Calculated properties

interstitial hydrogen near the Si4O5N2/Si(001) heterointerface, depth 8.2 Å in Si (interface 2), bonded to 2 Si in charge state +1 and to 1 Si in charge state -1 by HSE (remark: one site in one model; this method missed its lab check) → (+1/-1) charge transition level above the Si VBM 0.83 eV, E_c − E(+1/-1), Si 0.29 eV, E_t − E_v (+1/-1), a-Si4O5N2 3.02 eV, E_CBM(a-Si4O5N2) − ε(+1/-1) 2.98 eV
an O vacancy near the interface of HfO2/SiO2 on Si(110), 2.9 Å into the amorphous HfO2 from interface 2, the first interface of SiO2 with HfO2, at a site bonded to 4 Hf by r²SCAN (remark: one site in one model; one charge is only metastable; the glass itself may hold the carrier; a nearby site is lower; a lower state of another sort isn't counted; the same calculation in HSE06 missed its lab check) → (+1/0) charge transition level above the Si VBM 0.84 eV
Si vacancy near the interface of SiO2 on Si(001) under 1.5% biaxial compression, Si side of interface 1, 2.1 Å in, site bound to 4 Si by HISS (remark: one site in one model; one charge is only metastable; not converged with the cell's size; the same calculation in HSE06 missed its lab check) → (+2/+1) charge transition level above the Si VBM -0.16 eV
N vacancy with added 2 H near the interface of Si3N4 on Si(001), d_int = 0.1 Å (in Si, from interface #1) by HISS (remark: one site in one model; one charge is only metastable; the same calculation in HSE06 missed its lab check) → (0/-1) charge transition level above the Si VBM 1.57 eV